Task: estimate the rev-vdW-DF2 result for the band of the O-H stretch of weakly hydrogen-bonded OH bonded to Si (2 modes per cell) at the reacting site before the step O-H* + Mo(NtBu)2(NMe2)2 → O-Mo(NtBu)2(NMe2)* + HNMe2 on α-cristobalite SiO2(101) with 4.9 single silanols per nm² (1.6 nm² cell) (remark: such values missed their lab check in r2SCAN+rVV10).
Answer: intensity-weighted harmonic frequency ΣI_iω_i/ΣI_i 3539 1/cm

Task: estimate the PBEsol result for the band of the wag of SiH2 bonded to two Si (one mode per cell) at the reacting site before the step H* + H* → H2(g) (with one atom from each of two neighbouring top atoms that aren't dimerised (SiH-H and GeH-H); each site atom also has an outer H) on H-covered Si(001)-2×1 (2.4 nm² cell).
Answer: harm. freq. 617 1/cm

Task: estimate the r2SCAN+rVV10 result for the band of the O-H stretch of hydrogen-bonded OH bonded to two Hf (the highest in wavenumber of 3 such; one mode per cell) at the reacting site after the step (O)2HfCl2* + H2O → (O)2HfCl(OH)* + HCl (earlier: HfCl4 binds at O-H and loses Cl as HCl, then the grafted group loses Cl as HCl to another O-H) on hydroxylated monoclinic HfO2(-111), with 2.3 terminal OH and 2.3 bridging OH per nm² (1.3 nm² cell) (remark: such values missed their lab check in r2SCAN+rVV10; the product may have lower forms).
Answer: harm. freq. 3641 1/cm and harmonic frequency of the deuterated isotopologue (D replacing H) 2650 1/cm

Q: What does PBEsol give for the band of the O-H stretch of OH bonded to two Al (the lower in wavenumber of 2 such; one mode per cell) at the reacting site before the step O-H* + SiMe3Cl → O-SiMe3* + HCl on hydroxyl-terminated α-Al₂O₃(0001) (15.3 μ-OH/nm²) (simulation cell of 1.4 nm²) (remark: such values missed their lab check in r2SCAN+rVV10)?
A: The harm. freq. is 3674 1/cm.

Task: estimate the r²SCAN result for a complex of an aluminum dopant on a silicon site and a hydrogen interstitial (Al_Si–Hᵢ) in β-Si₃N₄ (charge 0, C1 symmetry, local vibrational mode: the 5th highest of 5, mostly of atoms other than the defect's H, in a phonon gap) (remark: its lab check passed, but had no case like this; may lie within the host's longitudinal optical band).
Answer: harm. freq. 763 1/cm